Computed values

Crystal  Symmetry  Theory  Remark  Energy relative to the composition-weighted average of Sr$_2$AlNbO$_6$ and Mg$_2$AlNbO$_6$ in their Fm$\bar{3}$m forms [meV per atom]
SrMgAlNbO$_6$  F$\bar{4}$3m  PBEsol  doubtful: the cell and its end members may not have kept one structure  8.517